{"formula": "rhombohedral MgS2", "sg": "R-3m", "case": "(11-20) slab, 10.0 Å thin film", "xc": "r2SCAN+D4", "CBM depth below vacuum [eV]": 3.78}
{"formula": "orthorhombic ordered In0.8Ga0.2P", "sg": "Imm2", "case": "(100) slab, 4.1 Å thin film", "xc": "HSE06@PBE", "CBM depth below vacuum [eV]": 3.46}
{"formula": "Tl2As2TiS6", "sg": "P-3", "case": "(10-10) surface, 5.7 Å film", "xc": "r2SCAN", "CBM depth below vacuum [eV]": 3.93}
{"formula": "trigonal ordered GaTe0.5Se0.5", "sg": "P3m1", "case": "ultrathin sheet, layer count 4", "xc": "HSE06@PBE", "CBM depth below vacuum [eV]": 3.82}
{"formula": "GaSe", "case": "V(Se)^0 in a sheet, simulation box of 32 atoms", "xc": "PBEsol", "remark": "doubtful", "CBM depth below vacuum [eV]": 3.99}
{"formula": "wurtzite InN", "sg": "P63mc", "case": "(11-20) surface, 5.4 Å film", "xc": "PBE", "CBM depth below vacuum [eV]": 4.81, "experiment": "InN (P63mc): electron affinity = 5.8 eV"}
{"formula": "cubic PbTe", "sg": "Fm-3m", "case": "(110) slab, 9.0 Å thin film", "xc": "r2SCAN+rVV10", "CBM depth below vacuum [eV]": 3.78, "experiment": "PbTe (Fm-3m): electron affinity = 4.7 eV"}
{"formula": "rhombohedral BInP2", "sg": "R3m", "case": "(11-20) slab, 9.1 Å thin film", "xc": "r2SCAN+SOC", "CBM depth below vacuum [eV]": 4.44}
{"formula": "rhombohedral In2S3", "sg": "R-3c", "case": "(10-11) slab, 8.2 Å thin film", "xc": "PBE", "CBM depth below vacuum [eV]": 5.30}
{"formula": "β-NaFeO2-type MgN2Si", "case": "(010) slab, 16.2 Å thin film", "xc": "PBE", "CBM depth below vacuum [eV]": 2.47}
{"formula": "trigonal Ge2Sb2Se5", "sg": "P-3m1", "case": "ultrathin sheet, layer count 2", "xc": "HSE06@PBE", "CBM depth below vacuum [eV]": 4.55}
{"formula": "beta-N4Si3", "case": "(0001) slab, 4.4 Å thin film", "xc": "PBE", "CBM depth below vacuum [eV]": 4.62, "experiment": "N4Si3 (amorphous): electron affinity = 2.1 eV"}
{"formula": "orthorhombic MgPbS2", "sg": "Pmmn", "case": "(010) slab, 11.4 Å thin film", "xc": "HSE06@PBE", "CBM depth below vacuum [eV]": 2.82}
{"formula": "Ge2SSe", "sg": "P21/m", "case": "sheet, 1 layer", "xc": "rev-vdW-DF2", "CBM depth below vacuum [eV]": 3.48}
{"formula": "tetragonal Pb3SSeTe", "sg": "I4mm", "case": "(100) slab, 4.4 Å thin film", "xc": "PBE", "CBM depth below vacuum [eV]": 3.49}
{"formula": "ordered Hf0.5Zr0.5SeS", "case": "ultrathin sheet", "xc": "PBE", "CBM depth below vacuum [eV]": 5.25}